compound; symmetry; system; functional; result; experiment
mercury cadmium chromium telluride Hg3Cd8CrTe12; P1; (011) surface plane; r2SCAN meta-GGA; surface energy 0.32 J/m2; -
scheelite GdVO4; -; -; r2SCAN meta-GGA; "density 6.18 g/cm³; energy above competing phases 22 meV/atom; cohesive energy 6.57 eV/atom"; GdVO4 (I41/amd): density 5.47 g/cm³ (single crystal)
samarium indium sulfide SmInS3; Pnma; (100) surface plane; r2SCAN meta-GGA; surface energy 0.29 J/m2; -
gallium tin oxide Ga4SnO8; C2/m; -; r2SCAN+rVV10; bulk modulus 166 GPa; -
Rh5InGa4; P4/mmm; -; r2SCAN meta-GGA; "root-mean-square Fermi velocity 6.96 10⁵ m/s; plasma frequency along a 4.86 eV; plasma frequency along b 4.86 eV; plasma frequency along c 4.62 eV"; -
In2SnTe; I-42d; -; derived from HSE06, and from the study of doping limits (r2SCAN+rVV10, against HSE06's band edges); span between the two doping limits 0.65 eV; -
nickel platinum silicide Ni3PtSi4; P21/m; (011) surface plane, nonmagnetic calculation; r2SCAN meta-GGA; surface energy 1.75 J/m2; -
cesium magnesium chloride CsMgCl3; P63/mmc; (21-30) surface plane; r2SCAN+rVV10; surface energy 0.27 J/m2; -
AgCuCdSiS4(010) slab; Pc; -; r2SCAN meta-GGA; surface energy 0.30 J/m2; -
zirconium vanadium oxide ZrV3O9; Cc; -; r2SCAN+U; computed band gap 1.81 eV; -
K3OI; Pm-3m; -; HSE06 hybrid DFT; computed least direct gap 2.37 eV; -
tetragonal La2CoO4; I4/mmm; -; r2SCAN meta-GGA; "elongation of the equilibrium shape 1.33; flatness of the equilibrium shape 1; mean surface energy of the equilibrium shape 0.955 J/m²; formation energy of a 5 nm particle -2.831 eV per atom"; -
intermetallic Li12Ag6In(3-2-12) slab; R-3; -; r2SCAN meta-GGA; surface energy 0.70 J/m2; -
holmium cadmium sulfide Ho4CdS2; Cmcm; neutral sulfur-site vacancy, S-rich; r2SCAN meta-GGA; defect formation energy 5.02 eV; -
Cu3PSe2S2; Pmn21; (110) surface; r2SCAN meta-GGA; surface energy 0.20 J/m2; -
hafnium zirconium nitride Hf4ZrN4; C2/m; -; r2SCAN meta-GGA; net moment 0.00 μB/atom; -
CsCl-type GdCd; Pm-3m; -; r2SCAN, from the elastic constants; "longitudinal sound speed of a polycrystal 3.29 km/s; shear sound speed of a polycrystal 1.73 km/s; Debye temperature from the elastic constants 188 K"; -
Be36(CAsN)(CN2)35; Fmm2; -; HSE06 hybrid DFT; computed band gap 3.75 eV; -
intermetallic Sr2PtCu; P21/m; -; r2SCAN meta-GGA; "shear modulus 22 GPa; Young's modulus 57 GPa"; -
lithium calcium manganese antimonide LiCa8Mn15Sb16; Cm; -; r2SCAN+rVV10; "shear modulus 25 GPa; Young's modulus 63 GPa"; -
scandium indium sulfide ScIn3S6; R3; -; HSE06 hybrid DFT; "computed least direct gap 2.49 eV; computed band gap with spin-orbit coupling 2.34 eV; density 4.41 g/cm³; energy above competing phases 47 meV/atom"; -
indium ruthenium oxide InRuO4; P21/c; neutral oxygen-site vacancy, O-rich; r2SCAN meta-GGA; defect formation energy 2.89 eV; -
Ti3Pt; Pm-3n; (310) surface; r2SCAN meta-GGA; surface energy 2.30 J/m2; -
YSi2; P6/mmm; dilute Sb solute; r2SCAN meta-GGA; "heat of solution of Sb 1.08 eV; heat of solution of Sb at saturation 1.95 eV; change of volume by one atom of Sb 22.0 Å³; excess of the heat at saturation over that from the element 0.87 eV"; -